## SrGaP (space group Pnma)
r2SCAN meta-GGA results
elastic constant C44: 30.1 GPa
elastic constant C55: 34.0 GPa
elastic constant C66: 43.0 GPa

## Cr2MgF12 (space group P-1)
r2SCAN+U+rVV10 results
elastic constant C24: -1.4 GPa
elastic constant C25: 0.6 GPa
elastic constant C26: 3.8 GPa
elastic constant C34: -0.6 GPa
elastic constant C35: -3.4 GPa
elastic constant C36: 2.7 GPa

## SrFe2S4O12 (space group P2/m)
r2SCAN+U results
elastic constant C11: 80.5 GPa
elastic constant C12: 32.1 GPa
elastic constant C13: 27.5 GPa
elastic constant C22: 184 GPa
elastic constant C23: 34.9 GPa
elastic constant C33: 82.7 GPa

## GaY6As2Se3 (space group C2/m)
r2SCAN meta-GGA results
elastic constant C11: 162 GPa
elastic constant C12: 28.7 GPa
elastic constant C13: 29.4 GPa
elastic constant C22: 129 GPa
elastic constant C23: 67.9 GPa
elastic constant C33: 135 GPa

## Mn2Ag2GeS6 (space group C2/m)
r2SCAN meta-GGA results
elastic constant C44: 10.3 GPa
elastic constant C55: 18.5 GPa
elastic constant C66: 37.0 GPa
elastic constant C15: -10.3 GPa
elastic constant C25: 0.5 GPa
elastic constant C35: -29.5 GPa

## CrPO4 (space group Pnma)
r2SCAN+U results
elastic constant C11: 309 GPa
elastic constant C12: 93.9 GPa
elastic constant C13: 101 GPa
elastic constant C22: 193 GPa
elastic constant C23: 60.5 GPa
elastic constant C33: 208 GPa

## Sn2O3 (space group R-3)
r2SCAN+rVV10 results
elastic constant C15: -3.7 GPa

## CaSF (space group Cmce)
r2SCAN meta-GGA results
elastic constant C11: 114 GPa
elastic constant C12: 40.4 GPa
elastic constant C13: 40.4 GPa
elastic constant C22: 120 GPa
elastic constant C23: 59.8 GPa
elastic constant C33: 122 GPa

## SbAs2Se6 (space group C2/c)
r2SCAN+rVV10 results
elastic constant C44: 20.5 GPa
elastic constant C55: 20.5 GPa
elastic constant C66: 18.7 GPa
elastic constant C15: 12.1 GPa
elastic constant C25: 12.0 GPa
elastic constant C35: 6.6 GPa

## Fe6CN2 (space group C2/m)
r2SCAN meta-GGA results
elastic constant C46: 1.6 GPa

## orthorhombic GaAgS2
r2SCAN meta-GGA results
elastic constant C44: 21.0 GPa
elastic constant C55: 17.5 GPa
elastic constant C66: 19.1 GPa

## Pr2Re3B6 (space group C2/c)
r2SCAN meta-GGA results
elastic constant C44: 123 GPa
elastic constant C55: 136 GPa
elastic constant C66: 113 GPa
elastic constant C15: 36.6 GPa
elastic constant C25: -6.4 GPa
elastic constant C35: 0.7 GPa

## ZnMo (space group I4/mmm)
r2SCAN meta-GGA results
elastic constant C11: 310 GPa
elastic constant C12: 83.1 GPa
elastic constant C13: 149 GPa
elastic constant C33: 215 GPa
elastic constant C44: 110 GPa
elastic constant C66: 11.4 GPa

## ZnIrMgSr (space group R3m)
r2SCAN meta-GGA results
elastic constant C11: 118 GPa
elastic constant C12: 62.0 GPa
elastic constant C13: 32.6 GPa
elastic constant C33: 62.1 GPa
elastic constant C44: 16.9 GPa
elastic constant C14: -0.2 GPa

## Cu3V2O8 (space group P21/c)
r2SCAN meta-GGA results
elastic constant C11: 230 GPa
elastic constant C12: 109 GPa
elastic constant C13: 54.3 GPa
elastic constant C22: 216 GPa
elastic constant C23: 47.5 GPa
elastic constant C33: 59.3 GPa

## Sr3Si2B6O16 (space group P-1)
r2SCAN meta-GGA results
elastic constant C44: 48.2 GPa
elastic constant C55: 77.9 GPa
elastic constant C66: 41.4 GPa
elastic constant C14: -3.5 GPa
elastic constant C15: 1.4 GPa
elastic constant C16: 4.3 GPa

## Pd3Mg2O8 (space group C2/m)
r2SCAN meta-GGA results
elastic constant C11: 173 GPa
elastic constant C12: 70.1 GPa
elastic constant C13: 119 GPa
elastic constant C22: 276 GPa
elastic constant C23: 98.5 GPa
elastic constant C33: 254 GPa

## TaSi (space group Immm)
r2SCAN meta-GGA results
elastic constant C44: 191 GPa
elastic constant C55: 97.6 GPa
elastic constant C66: 83.9 GPa

## Ta2LaN4 (space group Cmcm)
r2SCAN meta-GGA results
elastic constant C11: 461 GPa
elastic constant C12: 163 GPa
elastic constant C13: 125 GPa
elastic constant C22: 420 GPa
elastic constant C23: 182 GPa
elastic constant C33: 439 GPa

## SrTlPS4 (space group Pnma)
r2SCAN+rVV10 results
elastic constant C11: 32.7 GPa
elastic constant C12: 15.7 GPa
elastic constant C13: 28.5 GPa
elastic constant C22: 65.4 GPa
elastic constant C23: 15.3 GPa
elastic constant C33: 41.1 GPa

## Y3Mg2RhIr2In (space group Amm2)
r2SCAN meta-GGA results
elastic constant C11: 128 GPa
elastic constant C12: 86.1 GPa
elastic constant C13: 85.8 GPa
elastic constant C22: 138 GPa
elastic constant C23: 78.5 GPa
elastic constant C33: 138 GPa

## CeNiAl (space group P-62m)
r2SCAN meta-GGA results
elastic constant C11: 141 GPa
elastic constant C12: 46.0 GPa
elastic constant C13: 93.5 GPa
elastic constant C33: 163 GPa
elastic constant C44: 54.2 GPa

## AlMg5Sc6 (space group Cmmm)
r2SCAN meta-GGA results
elastic constant C44: 65.8 GPa
elastic constant C55: 65.6 GPa
elastic constant C66: 15.1 GPa

## Ge2S5 (space group P-1)
r2SCAN+rVV10 results
elastic constant C45: -1.7 GPa
elastic constant C46: 3.5 GPa
elastic constant C56: -1.5 GPa

## CuIrTa (space group Imm2)
r2SCAN meta-GGA results
elastic constant C44: 145 GPa
elastic constant C55: 59.8 GPa
elastic constant C66: 148 GPa

## Sn4Co2Sc3 (space group C2/m)
r2SCAN meta-GGA results
elastic constant C44: 40.4 GPa
elastic constant C55: 28.3 GPa
elastic constant C66: 60.3 GPa
elastic constant C15: -4.9 GPa
elastic constant C25: 10.8 GPa
elastic constant C35: -17.6 GPa

## K2Cu3Zn(PO4)3F (space group P21/m)
r2SCAN meta-GGA results
elastic constant C44: 11.5 GPa
elastic constant C55: 47.8 GPa
elastic constant C66: 31.7 GPa
elastic constant C15: 21.5 GPa
elastic constant C25: 3.5 GPa
elastic constant C35: 8.8 GPa

## AlBa4Ge3 (space group Pmm2)
r2SCAN meta-GGA results
elastic constant C11: 63.9 GPa
elastic constant C12: 17.5 GPa
elastic constant C13: 12.1 GPa
elastic constant C22: 62.5 GPa
elastic constant C23: 22.2 GPa
elastic constant C33: 46.5 GPa

## Zn2AuLa (space group Cmcm)
r2SCAN meta-GGA results
elastic constant C44: 31.7 GPa
elastic constant C55: 36.1 GPa
elastic constant C66: 12.6 GPa

## C3H4KN3O4 (space group C2/m)
r2SCAN+rVV10 results
elastic constant C11: 44.4 GPa
elastic constant C12: 21.7 GPa
elastic constant C13: 27.7 GPa
elastic constant C22: 91.6 GPa
elastic constant C23: 19.9 GPa
elastic constant C33: 32.1 GPa

## Ag2SiSe3 (space group Cc)
r2SCAN+rVV10 results
elastic constant C46: -3.3 GPa

## PdNi4Zr (space group F-43m)
r2SCAN meta-GGA results
elastic constant C11: 321 GPa
elastic constant C12: 142 GPa
elastic constant C44: 102 GPa